Calculated properties

Calculations on cyclo[C(CF3)CHC(CF3)OSiO] adsorbed on Ir(211) with rev-vdW-DF2 yield a closest C(ads)–Ir(surf) contact of 2.10 angstrom, a closest Si(ads)–Ir(surf) contact of 2.29 angstrom, a max. F-C bond length (adsorbate) of 1.36 angstrom, a longest C-C bond length in the adsorbate of 1.53 angstrom, a C–O bond length in the adsorbate of 1.39 angstrom and an O–Si bond length in the adsorbate of 1.70 angstrom.